Simulation summary

CsH2Br3 (space group C2/c)
functional: r²SCAN+rVV10
elastic stiffness C46: -0.7 GPa

BaAlBrCl4 (space group C2/m)
functional: r²SCAN+rVV10
unsigned quadrupole coupling constant (QCC) of Al: 4.36 MHz
highest-frequency Al NQR line: 1.21 MHz
zz component of the Br electric-field-gradient tensor in its principal axis system: 3.84 ×10²¹ V/m²
η of the EFG at Br: 0.08
unsigned quadrupole coupling constant (QCC) of Br: 28.7 MHz
highest-frequency Br NQR line: 14.4 MHz

TiAgAu (space group P4/nmm)
functional: r2SCAN meta-GGA
lightness (L*): 82
CIELAB red-green coordinate a*: 2
CIELAB b*: 4
chroma C*: 4

BaDy2MnO5 (space group Pnma)
functional: r²SCAN+U
mean local plus induced spin moment per Mn atom: 5 μ_B

Y4Au3Ga (space group Pmm2)
functional: r2SCAN meta-GGA
lightness (L*): 80
CIELAB red-green coordinate a*: -3
CIELAB b*: 12
chroma C*: 12

Ba5SnBi2 (space group Pnma)
functional: r²SCAN+rVV10
ΔHf: -1.03 eV atom⁻¹

Bi3Te2S2 (space group C2/m)
functional: r²SCAN+rVV10
density of states at the Fermi level with spin-orbit coupling: 0.56 per eV per atom

Nb2MnPd9 (space group P4/mmm)
functional: r2SCAN meta-GGA
volume: 15.2 Å³/atom

MnP-type NiGe
functional: r2SCAN meta-GGA
spectral reflectance R(λ) at 450 nm: 48 %
spectral reflectance R(λ) at 550 nm: 55 %
spectral reflectance R(λ) at 633 nm: 57 %
spectral reflectance R(λ) at 650 nm: 57 %

IrGa2Ge (space group Cmcm)
functional: r2SCAN meta-GGA
remark: metallic, and in good metals electrons carry most of the heat
B/G: 2.89
longitudinal speed of sound: 4.30 km/s
transverse sound velocity: 2.09 km/s
average sound speed v_avg: 2.35 km/s
Debye characteristic temperature: 276 K
minimal lattice thermal conductivity (k_min): 0.73 W m⁻¹ K⁻¹

Rb4Ce3ScTe8 (space group R-3m)
functional: r²SCAN+rVV10
absolute local spin moment on Ce including SOC: 1.03 μ_B

LaPd4Pt (space group Cmmm)
functional: r2SCAN meta-GGA
elastic stiffness C11: 208 GPa
elastic stiffness C12: 124 GPa
elastic stiffness C13: 102 GPa
elastic stiffness C22: 227 GPa
elastic stiffness C23: 108 GPa
elastic stiffness C33: 249 GPa

K2SiO2(NH2)2 (space group P2_1/c)
functional: r2SCAN meta-GGA
E_hull: 0.0 meV per atom
cohesive energy: 4.07 eV atom⁻¹
ρ: 2.27 g cm⁻³

MgScO(BO3) (space group Pmc2_1)
functional: r2SCAN meta-GGA
effective mass of electrons along the crystallographic a axis: 0.74 m_0
electron effective mass along [001]: 2.7 m_0

NiSn2Te2F2 (space group P-4m2)
functional: r2SCAN meta-GGA
zz component of the Ni electric-field-gradient tensor in its principal axis system: 2.90 ×10²¹ V/m²
η of the EFG at Ni: 0.00
unsigned quadrupole coupling constant (QCC) of Ni: 11.4 MHz
highest-frequency Ni NQR line: 5.68 MHz
zz component of the Sn electric-field-gradient tensor in its principal axis system: 6.66 ×10²¹ V/m²
η of the EFG at Sn: 0.44

YPdScSe3 (space group Cmcm)
functional: r2SCAN meta-GGA
electron density-of-states effective mass: 1.1 m_0
conduction band effective density of states Nc at 300 K: 2.9e+19 per cm³
spacing of the two lowest CBs: 0.19 eV
effective mass (holes): 0.66 m_0
mdh*: 1.2 m_0
effective density of states for holes at T = 300 K: 3.4e+19 per cm³